1. In2Ga2Te3Se3 (space group Cm): HSE06+D3(BJ) volume 27.2 Å³ per atom
2. As4Se3 (space group #166): r2SCAN+D3(BJ) (remark: without LO-TO splitting) highest zone-center phonon frequency 287 cm⁻¹
3. Cd2Si2PSb2As (space group C2): DFT (PBEsol) calculated band gap 0.27 eV
4. r-BN (space group #160), pressure: 3 GPa: r2SCAN+rVV10 (remark: doubtful: two programs disagree under rev-vdW-DF2) mean lattice thermal conductivity at 300 K 319.8 W/(m K), lattice thermal conductivity across the c axis at 300 K 468.6 W/(m K), mean lattice thermal conductivity at 300 K with a single isotope of each element 381.2 W/(m K) [expt.: BN (hexagonal, P63/mmc) at ambient pressure: thermal conductivity 390 W/(m K) (in the basal plane, 298 K, bulk); BN (phase not stated) at ambient pressure: thermal conductivity 60 W/(m K) (ceramic, 298 to 373 K)]
5. Rb2ZrClI4Br (space group #107): r2SCAN+rVV10+SOC (remark: doubtful) mean electron effective mass 1.07 electron masses
6. Hf4PdAg (space group #65): DFT (r2SCAN) (remark: without LO-TO splitting) highest zone-center phonon frequency 168 cm⁻¹
7. Ba3As2P (space group #189): r2SCAN+D3(BJ) volume 34.7 Å³ per atom
8. W2Mo2S7Se (space group P3m1), +0.75% biaxial strain in the (0001) plane: SCAN0 calculated smallest direct gap 2.541 eV
9. TiRu3B (space group #221): DFT (r2SCAN) resistivity at 300 K 16.7 μΩ cm
10. RbTaSI3Cl (space group #1): DFT (PBEsol) (remark: doubtful) hole mass (harmonic mean over directions) 1.370 m_e
11. YRhC2 (space group #38): SCAN (remark: doubtful: it includes the strain energy of another functional's geometry) formation energy -0.47 eV per atom
12. Na2LiInBr2Cl4 (space group #1), +0.8% [100] uniaxial strain: DFT (r2SCAN) (remark: without LO-TO splitting) highest zone-center phonon frequency 269 cm⁻¹